First-principles data

| formula | symmetry | case | functional | result |
|---|---|---|---|---|
| Sr₂InSbO₆ | C2/m | P-for-O substitution (P_O) (3-fold site), 1 in 18 | r2SCAN-L | total spin magnetic moment of the cell 1 μB; maximum site-projected spin moment 0.354 μB |
| InAl₄P₅ | I4̄ | - | PET-OMat-S (machine-learned potential) | lowest zone-center optical phonon frequency (negative if imaginary) 108.0 1/cm |
| Fe₃Co₂Ni₅ | P3m1 | Zn-for-Co substitution (Zn_Co) (next to 6 Co and 6 Ni), 25% Zn | DFT (PBEsol) | unit-cell parameter a 2.470 Å; length of lattice vector c 20.19 Å; mean distance between the dopant and its 12 nearest neighbours 2.487 Å; relative change in mean atomic volume 0.936 % |
| Hf₂RuSi₂ | P4/mbm | - | HSE12s | density of states within about 0.2 eV of the Fermi energy 0.266 states/eV per atom |
| Al₃As₂Sb | Pm | neutral Sb vacancy defect (Vac_Sb) (site 1 of 2), 48-atom cell, from the pure elements | hybrid DFT (HSE06) | E_f 3.5 eV |
| α-PbO2-type GeO₂ | - | - | TASK | average electron effective mass 0.26 m₀ |
| Rh₅Al | P4/mmm | (110) surface plane, 7.7 Å film | r2SCAN+SOC | electron work function 5.0 eV |
| IrSn | P-3m1 | - | r2SCAN+D3(BJ)+SOC | density of states within about 0.4 eV of the Fermi energy 0.447 states/eV per atom |